Simulation summary

amorphous-phase Si3N4, one Ar atom, at the TS, bottleneck of one cell, ring = 7 Si + 7 N, d(bottleneck center–nearest atom) = 1.15 Å in the unperturbed host, guest–host d_min = 2.51 Å for Ar···N by r2SCAN+rVV10 (remark: a learned potential made the glass; bonds of the glass change; a lower path may be missing) -> net charge on the Ar atom by Bader partitioning -0.06 e, maximum displacement magnitude among the glass matrix atoms 2.07 Å, energy cost of deforming the glass 4.57 eV, strain energy still stored in the matrix after removal of the gas species 3.67 eV
single gas-phase pair of neutral N and Co atoms, lowest electronic state found, unrestricted calculation by scalar-relativistic r2SCAN -> total spin squared ⟨S²⟩ at an interatomic distance of 0.4 Å 2.06, total spin squared ⟨S²⟩ at an interatomic distance of 0.45 Å 2.41, total spin squared ⟨S²⟩ at an interatomic distance of 0.5 Å 2.00, total spin squared ⟨S²⟩ at an interatomic distance of 0.6 Å 2.00, total spin squared ⟨S²⟩ at an interatomic distance of 0.7 Å 2.00, total spin squared ⟨S²⟩ at an interatomic distance of 0.8 Å 2.00
an isolated pair of neutral Br and Pd atoms, lowest electronic state found, relative to the separate atoms by scalar-relativistic MP2 (remark: not checked against measurements) -> E_int at R = 1.1 Å 110.2 eV, E_int at R = 1.2 Å 68.08 eV, E_int at R = 1.3 Å 41.98 eV, E_int at R = 1.4 Å 25.56 eV, E_int at R = 1.5 Å 15.07 eV, E_int at R = 1.6 Å 8.345 eV
adsorbed Mo monomer on a pseudomorphic Pt double layer on Ru(0001) by transition-state theory on PBEsol with r2SCAN+rVV10's prefactor (remark: not checked against measurements; the adatom is metastable, as it's lower once it enters or rearranges the surface; functionals disagree on its spin; the added element's arrangement is assumed; only a scale, as the barrier is under 3 kT) -> single-path hopping rate in the most favorable direction at 400 °C 1.4e+11 s⁻¹
AlN(10-10), with one NH2 on each top Al and one H on each top N, after replacing 4.3 NH2 per nm² by F, removal of one surface atom as AlF3(g), 0.93 nm² surface cell by RPBE//r2SCAN+rVV10 (remark: not checked against measurements; an upper bound) -> energy of removal at the most favourable site found, using surface ligands where any are needed 6.06 eV
orthorhombic TiSi2 [Fddd, orthorhombic], substitutional P (P_Ti) in the off-centre configuration, a < b < c by PBEsol + defect scattering theory (remark: not checked against measurements) -> isotropic average of the dilute-limit defect resistivity per at.% 30.4 μΩ cm per at.%
gas-phase dissociative ionization e⁻ + pyridine → C5H4N⁺ (SMILES [c]1ccncc1) + H + 2 e⁻ by CCSD(T)//ωB97X-D3(BJ) -> thermodynamic energy threshold E_thr at 0 K 13.23 eV
low-density a-InGaZnO4 model with ρ = 4.75 g·cm⁻³, In atom (with a share of the trapped electrons; neighbours O at 2.13, 2.15 and 2.16 Å; nearest metal Zn at 2.51 Å; 2.85 Å from the defect) at interstitial H (charge -1; as a hydroxyl; nearest metals Ga at 2.4 Å, In at 2.5 Å, Zn at 2.7 Å, In at 2.9 Å and In at 3.0 Å) by HSE06 on r2SCAN geometries (remark: such values missed their lab check, which had only other elements; a learned potential made the glass; metals trap two of the electrons, and in HSE06 such forms are almost never as stable as charge +1; the sign means little, as η is near 1) -> ¹¹⁵In quadrupolar coupling constant C_Q 366 MHz, electric field gradient asymmetry parameter 0.90
Ge(100)-(2×1) surface made up of H–Ge–Ge–OH dimers with all OH groups on one side of the row, gain peak (mostly the antisymmetric deformation of CH3 bonded to N) in the infrared difference spectrum (after less before, reacting groups only, field normal to the surface, 20 cm-1 line width) of the step O-H* + Hf(NMe2)4 → O-Hf(NMe2)3* + HNMe2, cell area 1.3 nm² by r2SCAN+rVV10 (remark: the product may have lower forms) -> harmonic wavenumber 1486 cm⁻¹
tetragonal ZrTiAs [I4/mmm, tetragonal], at the r2SCAN equilibrium geometry by DFT-r2SCAN -> ⟨v_F⟩ 4.57 ×10⁵ m/s
aqueous [Mn(C3H4N2)(H2O)5]²⁺, octahedral, sextet, ligand bound by 1 ring N, protonated at ring N; ligand, in any protonation state: pyrazole by B3LYP-D4/C-PCM with no outer waters -> r(Mn–N_ring) 2.186 Å, minimum Mn–O(H2O) bond distance 2.218 Å, longest Mn–OH2 bond length 2.248 Å
(Ba, Nb) co-doped monoclinic ZrO2 (P21/c) with 3.12% Ba and 6.25% Nb on the cation sites, zero stress, one Zr29Nb2BaO64 special quasirandom structure (SQS) by DFT-HSE06 -> ⟨ε^S⟩, static relative permittivity 21.7, lowest principal static dielectric constant at constant strain 17.5, ε_2^S (static, ε_1^S ≤ ε_2^S ≤ ε_3^S, principal values) 22.8, maximum principal static dielectric constant, strain-clamped 24.6
cyclo[CH(SiH)CHCHCHCH]* → cyclo[CH(Si)CHCHCHCH]* + H* on Si-terminated PtSi(011) (b < a < c) by harmonic transition-state theory on rev-vdW-DF2 (remark: this method missed its lab check on barriers) -> 200 °C forward rate constant, log10(k/s⁻¹) 8.8, 300 °C forward rate constant, log10(k/s⁻¹) 9.6, 400 °C forward rate constant, log10(k/s⁻¹) 10.1, log10 of the reverse rate constant in s⁻¹ at 300 °C, per site at unit coverages 7.1
gaseous P(SiH3)3⁻, doublet, anion of: tris(silyl)phosphine by ωB97X-D3(BJ) (remark: the ion is at best metastable) -> zero-point vibrational energy 2.038 eV
tetragonal MoSi2(112) [I4/mmm, tetragonal], outer planes as cut: Mo/Si/Si/Mo at depths of 0.0/0.6/1.3/2.0 Å, axes: 3.2 × 3.2 × 7.9 Å by RPBE//rev-vdW-DF2 (remark: not checked against measurements) -> work function Φ 3.33 eV [experiment: MoSi2 (I4/mmm): work function = 4.73 eV]
non-crystalline In–Ga–Zn oxide with [In]:[Ga]:[Zn] = 2:3:1, Zn atom (bonded to 4 O at 1.85 to 2.10 Å), melt-quench model no. 1, without defects by DFT-r2SCAN (remark: such values missed their lab check; a learned potential made the glass) -> ⁶⁷Zn quadrupolar coupling constant C_Q -26.4 MHz, electric field gradient asymmetry parameter 0.71
step in which adsorbed CH2C and adsorbed O react to give adsorbed CHC and adsorbed OH on Ir(211) by RPBE//rev-vdW-DF2 (remark: a lower path, on which other bonds change too, may exist) -> E_act vs. separately adsorbed reactants 1.94 eV
4H-SiC [P6_3mc, hexagonal], fluorine–vacancy defect pair (F_C–v_Si), 4H polytype, charge -2, spin 1/2, on the hexagonal site of Si and the quasi-cubic site of C, about C1 symmetry, nucleus: C with 3 Si at 1.83 to 1.84 Å, with the most spin by r2SCAN on HSE06 geometries -> spin-up minus spin-down electron count in the atom's Voronoi cell 0.669 electrons
the gas-phase dissociation SiH3(CH2SiMe3) → SiH3 + CH2SiMe3 by ωB97M-V//ωB97X-D3(BJ) (remark: not checked against measurements) -> dissociation energy at 0 K 3.81 eV
Sr3Al2Si2 [Immm], r2SCAN structure, axes a < b < c by DFT-PBEsol -> ballistic conductance per unit area across the (001) plane 0.0600 ×10¹⁵ S/m², ballistic conductance per unit area across the (100) plane 0.262 ×10¹⁵ S/m², ballistic conductance per unit area across the (010) plane 0.186 ×10¹⁵ S/m², ballistic conductance per unit area across the (110) plane 0.246 ×10¹⁵ S/m², ballistic conductance per unit area across the (101) plane 0.257 ×10¹⁵ S/m², ballistic conductance per unit area across the (011) plane 0.182 ×10¹⁵ S/m²
clean (111) facet of Cu, reaction C4H9S* + NH3 → BuSH + NH2* at a full inhibitor layer of butanethiol (bound by BuSH → C4H9S* + ½ H2; 6.1 per nm²), 1.48 nm² slab cell, gas phase at 10 Pa by transition-state theory on rev-vdW-DF2//r2SCAN+rVV10 (remark: r2SCAN+rVV10 missed its lab check on layers' densities and losses) -> Arrhenius activation energy for desorption of the gaseous product at 250 °C 0.61 eV, log10 of the first-order rate constant for desorption of the gaseous product in s⁻¹ at 250 °C 12.4
cubic InP [F-43m, cubic], missing phosphorus atom (v_P), charge state 0, S = 1/2, approximately D_2d symmetry by DD-PBE0 on HSE06 geometries (remark: this charge is never the stable one; a mean over unlike nuclei or directions) -> net unpaired spin on all indium atoms combined 0.58 electrons, net unpaired spin on all phosphorus atoms combined 0.42 electrons
Al/Rh-terminated RhAl(110) with one Rh atom 0.2 Å below the surface replaced by Mg, optimized geometry has Mg off its nominal site by rev-vdW-DF2 (remark: this method missed its lab check on pure metals) -> substitution energy of Mg for Rh relative to bulk Mg and bulk Rh 0.84 eV, solute segregation energy (zero at the corresponding site 4.3 Å deep, negative where this site is more stable) -1.87 eV
Ag_2/θ-TaN(0001) with 1 ML NH occupying the next N sites, adsorption only, no surface reaction by r2SCAN+rVV10 (remark: this method missed its lab check; the program warned about an electronic state; the slab's magnetism may be an artefact; an idealized termination) -> energy of the heaped or upright form less the flat-lying form -0.32 eV